First-principles data

Ga6Al9As2P10Sb3 [P1], far pair
functional: N12
remark: doubtful: the reference from which the result counts may be unsound
pairwise interaction energy ΔE_int (positive = repulsive): 0.037 eV

AlGa7SiAs7 [P1], long dopant–dopant distance
functional: HSE06 hybrid DFT
remark: doubtful: it includes the strain energy of another functional's geometry
pairwise interaction energy ΔE_int (positive = repulsive): 0.091 eV